| formula | space group | case | theory | calculated band gap Eg [eV] | experiment |
|---|---|---|---|---|---|
| chalcopyrite GaCuSe2 | - | +1.6% biaxial strain in the (110) plane | MVS | 1.19 | unstrained GaCuSe2 (chalcopyrite, I-42d): band gap = 1.7 eV |
| monoclinic HfGeN2O | Cc, #9 | -1% biaxial strain in the (001) plane | TASK | 5.05 | - |